Simulation summary

r2SCAN meta-GGA predicts that GaSb (F-43m) with Cd on 1.56% of the Ga sites (2.7×10²⁰ cm⁻³) (periodic array of neutral dopants, at the undoped r2SCAN+rVV10 lattice, site symmetry -43m) (remark: not checked against measurements) has a mean nearest-neighbor distance of Cd of 2.731 Å, a displacement of Cd from the lattice site of 0.00 Å and a mean nearest-neighbor distance of the replaced atom in the undoped host of 2.643 Å.